TiRh3 in Pm-3m, no. 221 by r2SCAN meta-GGA -> root-mean-square Fermi velocity 4.92 10⁵ m/s
GaP (gallium(III) phosphide) by DFT (PBEsol) -> rise of pressure for each kelvin at fixed volume and 300 K by PBEsol 1.27 MPa/K, absolute value of the mean linear thermal expansion at 300 K by PBEsol 5.1 10⁻⁶/K